DFT results

crystal & symmetry & theory & remark & ΔEf [eV per atom] \\
\hline
Cs4SiCN4 & C2/m & r²SCAN & - & -0.38 \\
NaHgSbSe4 & I-4 & GGA-PBEsol & - & -0.27 \\
ordered LuHf0.5Zr0.5NO2 & C2 & MACE-MPA-0+D3(BJ) (machine-learned potential) & - & -2.98 \\
IrSbTe & P213 & LDA & - & -0.33 \\
SrGeSb2O8 & C2/m & MACE-MPA-0 (machine-learned potential) & - & -1.75 \\
KBr3 & R-3m & rSCAN & - & -1.11 \\
ordered Sn0.2Si0.4Ge0.4 & Cm & r²SCAN & - & 0.07 \\
NbMoW10 & P-1 & r²SCAN & - & -0.02 \\
SnGeSi4 & P3m1 & r²SCAN & - & 0.11 \\
SnGe3Si6 & Imm2 & LDA & - & 0.05 \\
Li2SnF6 & P-31m & r²SCAN & - & -2.99 \\
Cd2ScGe & P4/mmm & rVV10 & - & -0.30 \\
BaMgGaSn2 & I-4m2 & HSE06 & - & -0.44 \\
RhAsSe & Pca21 & GGA-PBEsol & - & -0.63 \\
Rb3LuBr5Cl & P1 & GGA-PBEsol & - & -1.98 \\
TiNiSi & P-62m & r²SCAN & - & -0.83 \\
BaAg2SnS3Se & P1 & SOGGA & - & -0.75 \\
CsLi2BiBr6 & R-3 & optB88-vdW & - & -1.75 \\
NaAgCdSiS2Se2 & P1 & r²SCAN & - & -0.74 \\
NaICl & P1 & r²SCAN & - & -1.28 \\
β-BaZrP2O8 & - & MACE-MPA-0 (machine-learned potential) & - & -3.00 \\
P2Sb2S3 & R-3m & r²SCAN+D3(BJ) & - & 0.14 \\
FeSbAs & Pmn21 & PET-OMat-S (machine-learned potential) & - & -0.11 \\
Mg6ZnO7 & I4/mmm & LDA & doubtful: it includes the strain energy of another functional's geometry & -2.96 \\